DFT results

Ru(CH2CHCHCH2)(CO)3* → Ru(CH2CHCHCH)(CO)3* + H* on Ru(0001) precovered with 7.5 NH/nm², slab cell with a surface area of 1.59 nm²; r2SCAN+rVV10//rev-vdW-DF2 (remark: the same calculation in rev-vdW-DF2 missed its lab check on clean surfaces' barriers; the layer has a lower arrangement that the search missed; it binds differently on the clean surface); coverage-induced shift of the transition-state energy from its clean-surface value, both relative to the gas phase: 1.56 eV
HCOOH(ad) → CHOH(ad) + O(ad) on Cp/Mo(321) (Cp precoverage 2.4 × 10¹⁴ cm⁻²), slab cell with a surface area of 1.67 nm²; optB88-vdW//rev-vdW-DF2 (remark: the same calculation in rev-vdW-DF2 missed its lab check on clean surfaces' barriers; the layer has a lower arrangement that the search missed; the clean surface's cell may differ in width); coverage-induced shift of the transition-state energy from its clean-surface value, both relative to the gas phase: -0.17 eV
reaction IrCp(CO)2* → IrCp(CO)* + CO* on Ir(111) precovered with 5.6 CO per nm², slab cell with a surface area of 1.61 nm²; RPBE//rev-vdW-DF2 (remark: it binds differently on the clean surface); coverage-induced shift of the transition-state energy from its clean-surface value, both relative to the gas phase: 2.19 eV
reaction Rh(EtCp)(cod)* → Rh(cyclo[C(CHCH3)CHCHCHCH])(cod)* + H* on Rh(111) precovered with 10.2 H per nm², 1.57 nm² cell, cod: 1,5-cyclooctadiene; RPBE//rev-vdW-DF2; coverage-induced shift of the transition-state energy from its clean-surface value, both relative to the gas phase: 0.30 eV